Calculated properties

[BLYP] GaBi2S4I [C2/m] (remark: doubtful: it includes the strain energy of another functional's geometry): E_form = -0.3 eV atom⁻¹
[DFT-HSE06] La2C2N4O [C2/c]: theoretical direct band gap = 4.792 eV
[DFT-PBEsol] InYSe2 [C2/c], on the lattice of InBiSe2: theoretical band-gap energy = 0.0 eV
[DFT (LDA)] PdGeSe4 [P2/m], biaxially strained by +3% in the (100) plane: electronic DOS in a window of about ±0.2 eV centered on the Fermi energy = 0.288 states/eV per atom